Simulation summary

At the PET-MAD-S 1.6 (machine-learned potential) level, BaWF6 (P312) shows an atomic volume of 19.1 Å³/atom. At the r²SCAN+D3(BJ)+SOC level, As1 Bi3 In4 (P-43m) shows an atomic volume of 35.5 Å³/atom.